Task: estimate the ωB97M-V//r2SCAN+rVV10 result for the reaction O-H* + B2H6 → O-B2H5* + H2 on amorphous Al2O3 with 7.2 OH per nm² (1.11 nm² cell) (remark: r2SCAN+rVV10 missed its lab check on barriers; a higher saddle may lie on the way; includes a surface proton's move; one patch of a glass that a learned potential made; other bonds change too; the slab has a lower form).
Answer: activation barrier relative to the adsorbed state 0.94 eV